| crystal | case | method | remark | net growth per cycle (GPC) of Rh at 100 °C [atoms/nm²] |
|---|---|---|---|---|
| thermal atomic layer deposition of Rh on Rh(100) using [RhCl(CO)2]2 and H2 | doses: 10 Pa for 2 s then 100 Pa for 10 s, with 5 s purges | a mean-field microkinetic model on RPBE//rev-vdW-DF2 (worse than guessing on published processes) | this model missed its lab check; the model has no sink for the precursor's carbon, so any that stays limits growth; self-limited growth | 5.2 |